At the HSE level, Al1 Cu1 Sc1 Zn1 (space group F-43m, No. 216) (remark: without LO-TO splitting) shows a maximum zone-center phonon frequency (no LO-TO splitting) of 266 cm-1. According to r2SCAN+D3(BJ), Cl2 F2 La2 Se1 (space group R-3m, No. 166) (uniaxially strained by +2.4% along [1-100]) (remark: without LO-TO splitting) has a maximum zone-center phonon frequency (no LO-TO splitting) of 319 cm-1. At the r2SCAN+D3(BJ)-ATM level, YCuOTe (space group P4/nmm) (remark: without LO-TO splitting) shows a maximum zone-center phonon frequency (no LO-TO splitting) of 496 cm-1. According to PET-OMAD-S+D3(BJ) (machine-learned potential), Al1 S1 (space group P6$_{3}$/mmc, No. 194) (6 GPa) (remark: without LO-TO splitting) has a maximum zone-center phonon frequency (no LO-TO splitting) of 545 cm-1.